Calculated properties

ordered BaZr0.5Ti0.5O3 (P4/mmm), +1.5% biaxial strain in the (001) plane
functional: DFT (PBE)
remark: doubtful
electron effective mass m*: 0.70 m0

KCr3O8 (C2/m), +2% uniaxial strain along [001], other dimensions held
functional: DFT (PBEsol)
remark: doubtful: the gap is so narrow that the bands may be inverted
electron effective mass m*: 1.07 m0

InAl3P2As2 (R3m), at 4 GPa
functional: DFT (PBEsol)
electron effective mass m*: 0.32 m0

Ag3PS4 (Pmn21)
functional: r2SCAN meta-GGA
electron effective mass m*: 0.25 m0

SnSi6C7 (R3m)
functional: DFT (PBE)
electron effective mass m*: 0.43 m0

ordered Sn0.5Ge0.25Si0.25O2 (Pmmm), +3% shear strain between [010] and [100]
functional: DFT (PBEsol)
electron effective mass m*: 0.22 m0

ordered LiTa0.5Nb0.5O3 (R-3)
functional: DFT (PBEsol)
electron effective mass m*: 0.62 m0

Ba4Ti2PtO10 (Cmce)
functional: DFT (PBE)
remark: doubtful
electron effective mass m*: 1.54 m0